DFT results

Sc₂CF₂ in P-3m1, No. 164, 2D slab, 2 layers
functional: r2SCAN+rVV10
electron affinity χ: 3.85 eV

CaFAt in P4/nmm, sheet, 1 layer
functional: r2SCAN+D3(BJ)
electron affinity χ: 2.02 eV

MgCd2SSe2 in Cmc21, (010) surface, 7.3 Å film
functional: HISS
electron affinity χ: 3.69 eV

zinc metagermanate ilmenite (10-11), 12.4 Å film
functional: DFT-LDA
electron affinity χ: 5.31 eV

Ga₃BNAs₃ (010) in Cm, No. 8, 3.7 Å film
functional: r2SCAN meta-GGA
electron affinity χ: 3.46 eV

monazite-type strontium selenate (001), 6.9 Å film
functional: PBEsol+D3(BJ)
electron affinity χ: 3.45 eV

Ba₂CoN₂ (001) in I4/mmm, No. 139, 19.0 Å film
functional: HSE06 hybrid DFT
remark: doubtful
electron affinity χ: 0.96 eV

ScOBr (scandium oxybromide), 2D slab
functional: DFT-LDA
electron affinity χ: 4.37 eV